Calculations on Hf3 In3 Rh2 in P-62m with r2SCAN yield a work of adhesion to MgO(001) by r2SCAN of 0.93 J/m² and a wetting ratio with MgO(001) by r2SCAN of 0.29.
With r2SCAN, we obtain for Cd2Sn2Sb3N in C2 (partner: MgO(001), face: (1 0 0)) a work of adhesion to MgO(001) by r2SCAN of 0.12 J/m².
With r2SCAN, we obtain for LiSnS2 in R-3m a work of adhesion to MgO(001) by r2SCAN of 0.16 J/m² and an energy of the interface with MgO(001) by r2SCAN of 1.02 J/m².
Calculations on AuBe5-type ZrNi5 in F-43m (partner: MgO(001), face: (1 1 0)) with r2SCAN yield a work of adhesion to MgO(001) by r2SCAN of 1.04 J/m² and a wetting ratio with MgO(001) by r2SCAN of 0.22.
With r2SCAN, we obtain for Hf2 N1 Zn1 in Cmcm a work of adhesion to MgO(001) by r2SCAN of 1.13 J/m².
Calculations on Co2 S3 Sn3 in R-3 with r2SCAN yield a work of adhesion to MgO(001) by r2SCAN of 0.08 J/m², an energy of the interface with MgO(001) by r2SCAN of 2.02 J/m² and a wetting ratio with MgO(001) by r2SCAN of 0.04.
With r2SCAN, we obtain for Nb3 Te2 in I4/mmm a work of adhesion to MgO(001) by r2SCAN of 0.12 J/m².
With r2SCAN, we obtain for As1 Bi3 Ga4 in P-43m a work of adhesion to MgO(001) by r2SCAN of 0.11 J/m² and a wetting ratio with MgO(001) by r2SCAN of 0.13.
Calculations on Co2 Ga3 Ru3 in R3m with r2SCAN yield a work of adhesion to MgO(001) by r2SCAN of 1.89 J/m² and a wetting ratio with MgO(001) by r2SCAN of 0.40.
Calculations on CsCl-type thorium monotelluride with r2SCAN yield a work of adhesion to MgO(001) by r2SCAN of 0.32 J/m².
With r2SCAN, we obtain for Nb6SnSb in Pm-3 a work of adhesion to MgO(001) by r2SCAN of 1.20 J/m² and a wetting ratio with MgO(001) by r2SCAN of 0.29.
Calculations on Hf5 Sn4 in P63/mcm with r2SCAN yield a work of adhesion to MgO(001) by r2SCAN of 0.85 J/m² and a wetting ratio with MgO(001) by r2SCAN of 0.30.
Calculations on Nb5Sn in C2/m (partner: MgO(001), face: (2 0 -1)) with r2SCAN yield a work of adhesion to MgO(001) by r2SCAN of 0.65 J/m².
Calculations on As1 Pd6 in P4/mmm (partner: MgO(001), face: (0 0 1)) with r2SCAN yield a work of adhesion to MgO(001) by r2SCAN of 1.10 J/m².
Calculations on Hf1 Rh1 Zn1 in Cmcm with r2SCAN yield a work of adhesion to MgO(001) by r2SCAN of 0.62 J/m², an energy of the interface with MgO(001) by r2SCAN of 2.30 J/m² and a wetting ratio with MgO(001) by r2SCAN of 0.17.
Calculations on As2 Au1 in Pa-3 (partner: MgO(001)) with r2SCAN yield a work of adhesion to MgO(001) by r2SCAN of 0.19 J/m².